First-principles data

- Pb$_{2}$ZnSSe$_{2}$ (I-4m2, No. 119): r²SCAN directional harmonic mean hole mass ⟨1/m$_{h}$*⟩⁻¹ 0.577 m₀
- KCaHfNbO$_{6}$ (F-43m, No. 216): r²SCAN CBM effective mass 0.52 m₀